DFT results

[r2SCAN+rVV10] InMe3 adsorbed on bare α-quartz SiO2(0001), closed by siloxane bridges, intact molecule, surface coverage 0.70 nm^-2: min. d(In–O), adsorbate In to surface O = 2.76 Å
[r2SCAN+rVV10] InBr3 adsorbed on hydroxylated α-Al2O3(0001), with 15.3 bridging OH per nm², coverage 0.73 per nm², intact: min. d(In–O), adsorbate In to surface O = 2.26 Å, smallest H-acceptor separation among surface-donated O-H···Br hydrogen bonds = 2.21 Å, largest Δr(Br–In) upon adsorption = 0.161 Å